First-principles data

Within r2SCAN+rVV10, Hf4S5 (No. 29) is found to have a volume of 18.2 Å³ per atom.
BaSb2Te4 (No. 62) was studied in HSEsol, where its volume equals 34.3 Å³ per atom.
Within DFT (r2SCAN), GaNbWO6 (P21) is found to have a volume of 10.8 Å³ per atom.
Within r2SCAN+rVV10, CrFe3As3 (Cmcm) is found to have a volume of 15.0 Å³ per atom.
Within DFT (r2SCAN), Rh3Nb4B6 (No. 9) is found to have a volume of 11.1 Å³ per atom.
Within DFT (r2SCAN), Pd4Si3 (No. 62) (no spin) is found to have a volume of 15.0 Å³ per atom.
Within DFT (r2SCAN), GaCo2 (No. 139) is found to have a volume of 11.7 Å³ per atom.
NbCo2BaN3 (No. 11) was studied in hybrid DFT (HSE06), where its volume equals 14.1 Å³ per atom.
CrScBa2N4 (No. 2) was studied in DFT (r2SCAN), where its volume equals 16.7 Å³ per atom.
Within r2SCAN+U, NaPr2Cl6 (P42/m) is found to have a volume of 24.8 Å³ per atom.
MgSi5 (P21/m) was studied in DFT (r2SCAN), where its volume equals 19.9 Å³ per atom.
Within DFT (r2SCAN), Ni6Ir (Cmcm) is found to have a volume of 11.2 Å³ per atom.
Within DFT (r2SCAN), SrBiNbO5 (P-1) is found to have a volume of 14.1 Å³ per atom.
Within r2SCAN+rVV10, CoZn3Te5 (No. 143) is found to have a volume of 26.8 Å³ per atom.
CuBa5C2O2 (No. 8) was studied in DFT (r2SCAN), where its volume equals 27.3 Å³ per atom.
Within DFT (r2SCAN), SnCuW2 (No. 143) is found to have a volume of 19.3 Å³ per atom.
Within DFT (r2SCAN), Cr3Nb2C4 (No. 166) is found to have a volume of 10.7 Å³ per atom.
Within r2SCAN+U, Sc2Ni2O5 (No. 55) is found to have a volume of 10.2 Å³ per atom.
Within DFT (r2SCAN), VO2F (No. 5) is found to have a volume of 11.7 Å³ per atom.
Within DFT (r2SCAN), GaYTeO6 (No. 7) is found to have a volume of 12.0 Å³ per atom.
Within DFT (r2SCAN), Zn3PtPdIrCoCr (No. 129) is found to have a volume of 13.6 Å³ per atom.
Within DFT (r2SCAN), AlYSr2O5 (No. 14) is found to have a volume of 14.7 Å³ per atom.
WMo (Fd-3m) was studied in DFT (r2SCAN), where its volume equals 15.8 Å³ per atom.
Within DFT (r2SCAN), WTi2CoN5 (No. 156) is found to have a volume of 10.5 Å³ per atom.
Within r2SCAN+rVV10, GeSb2Se6 (No. 2) is found to have a volume of 27.1 Å³ per atom.
Within r2SCAN+rVV10, Pd5Te4 (I4/m) is found to have a volume of 20.9 Å³ per atom.
Within r2SCAN+rVV10, SbB2O3F3 (No. 4) is found to have a volume of 11.9 Å³ per atom.
Mn2SiO6 (No. 12) was studied in r2SCAN+U, where its volume equals 9.1 Å³ per atom.
Within r2SCAN+rVV10, Sc2SeS2 (No. 12) is found to have a volume of 21.9 Å³ per atom.
Within DFT (r2SCAN), Pt3B2 (R-3c) is found to have a volume of 12.3 Å³ per atom.
Within optB86b-vdW, W4Sb2Se8S3 (No. 146) is found to have a volume of 24.6 Å³ per atom.
Within r2SCAN+rVV10, MoBiSmO5 (No. 12) is found to have a volume of 14.1 Å³ per atom.